Calculated properties

crystal; space group; system; theory; result
B2 CdAg; -; biaxially strained by +2.25% in the (001) plane; r2SCAN; "density 9.744 g cm⁻³; mean NN distance 2.903 Å; minimum first-shell distance around Cd 2.903 Å; distance from cadmium to the furthest atom in its first coordination sphere 2.903 Å; lattice strain Δd/d_0 of the (001) planes -4.455 %"
ordered Hf₃Al₀.₅Ga₀.₅; No. 187; -; r2SCAN; "density 12.11 g cm⁻³; mean NN distance 2.995 Å; lattice parameter along the a axis 6.105 Å; unit-cell edge length c 4.962 Å; average Hf-site bond length (14 nearest neighbors) 3.227 Å"
Ca5N2SeS; Cm; -; HSE06; "density 2.928 g cm⁻³; mean NN distance 2.489 Å; lattice parameter along the a axis 13.21 Å; lattice parameter b 4.665 Å; unit-cell edge length c 7.606 Å; β (conventional cell) 124.8 °"
Ir₂TaMg; No. 123; -; PBEsol; "density 15.80 g cm⁻³; mean NN distance 2.714 Å; lattice parameter along the a axis 3.214 Å; unit-cell edge length c 6.000 Å; average Ir-site bond length (14 nearest neighbors) 2.903 Å"
CSe₂; No. 136; -; r2SCAN+rVV10; "density 3.151 g cm⁻³; mean NN distance 1.691 Å; lattice parameter along the a axis 5.522 Å; unit-cell edge length c 5.875 Å; minimum distance from C to any other atom 1.691 Å"
Sn₂NiY; No. 63; -; r2SCAN; "density 7.297 g cm⁻³; mean NN distance 2.676 Å; lattice parameter along the a axis 4.288 Å; lattice parameter b 18.67 Å; unit-cell edge length c 4.378 Å; average distance from the Sn site to its first coordination shell 2.610 Å"
Li4Au3Sb; I4/mmm; -; PBEsol; "density 9.844 g cm⁻³; mean NN distance 2.701 Å; lattice parameter along the a axis 4.174 Å; unit-cell edge length c 14.34 Å; average Li-site bond length (14 nearest neighbors) 2.928 Å"
Zn₅Ag; No. 123; -; r2SCAN; "density 8.181 g cm⁻³; mean NN distance 2.698 Å; lattice parameter along the a axis 2.796 Å; unit-cell edge length c 11.29 Å; minimum distance from Ag to any other atom 2.796 Å"